DFT results

When orthorhombic TiWCN (space group Pmn21, #31) is calculated with DFT (PBEsol), the mean density of states in a window of roughly ±0.2 eV centred on EF is 0.750 states/eV per atom, the G_VRH is 210.9 GPa, the VRH-averaged elastic modulus E is 521.4 GPa, the isotropic Poisson ratio (VRH) is 0.236, the polycrystalline longitudinal elastic wave velocity vl is 7.542 km s⁻¹ and the S-wave velocity of the polycrystalline material is 4.432 km s⁻¹. When rhombohedral V3FeO6 (space group R3, #146) is calculated with r2SCAN meta-GGA, the density is 5.072 g/cm³, the mean nearest-neighbor separation is 1.956 Å, the unit-cell parameter a is 5.017 Å, the lattice parameter c is 13.73 Å, the average distance from Fe to its 6 nearest neighbors is 2.087 Å and the average distance from V to its 6 nearest neighbors is 1.997 Å. We ran WC on monoclinic Ge5SSe2Te2 (space group Cm, #8) and found that its calculated bandgap energy is 0.3 eV. When Ba2TaSnO6 (space group P4/mmm) (at 4 GPa) is calculated with DFT (PBEsol), the average volume per atom is 14 Å³ per atom. We ran HSE06 hybrid DFT on orthorhombic GaAl3P3Sb (space group Amm2, #38) and found that its calculated bandgap energy is 1.0 eV. We ran DFT-LDA on rhombohedral BaSiF6 (space group R-3m, #166) (+2% uniaxial deformation along [0001]) and found that its lowest zone-centre optic mode frequency (negative when imaginary) is -69.98 1/cm. When rhombohedral Ga5Al2SbAs6 (space group R3m, #160) is calculated with PET-OMAD-S+D3(BJ) (machine-learned potential) (remark: without LO-TO splitting), the highest optical phonon frequency at Γ is 376 1/cm. When tetragonal FeCu4S4 (space group I-42m, #121) (+2% uniaxial deformation along [001]) is calculated with MACE-MPA-0 (machine-learned potential), the lowest zone-centre optic mode frequency (negative when imaginary) is 84.88 1/cm. When rhombohedral CdZn4Te5 (space group R3m, #160) is calculated with DFT (PBEsol), the enthalpy of formation is -0.4 eV/atom. When rhombohedral LaTlSTe (space group R3m, #160) is calculated with PET-OMat-S (machine-learned potential), the average volume per atom is 34 Å³ per atom. When trigonal TaMoS3Te (space group P3m1, #156) is calculated with HSE06+D3(BJ), the net spin moment is 0.1 μB/atom. We ran r2SCAN meta-GGA on Cd3HgSb4As4 (space group R3m) and found that its average volume per atom is 26 Å³ per atom.